Task: estimate the r2SCAN result for an O atom (bonded to 1 In, 2 Ga and 1 Zn; 2.67 Å from the defect) at an O vacancy holding two H (charge +2; as one H on metal and a hydroxyl; the missing O was bonded to 1 In, 1 Ga and 1 Zn; nearest metals Zn at 1.9 Å, Ga at 2.0 Å, In at 2.5 Å, Ga at 2.7 Å and Ga at 3.1 Å) in non-crystalline InGaZnO4 (remark: not checked against measurements; a learned potential made the glass; without the cell's charged background, about 0.2 eV higher per unit of positive charge; with the core hole its sign may differ).
Answer: initial-state O 1s binding energy relative to the average for oxygen in the defect-free film -0.06 eV and initial-state contribution to the O 1s binding energy shift, referenced to the same atom with no defect present 0.15 eV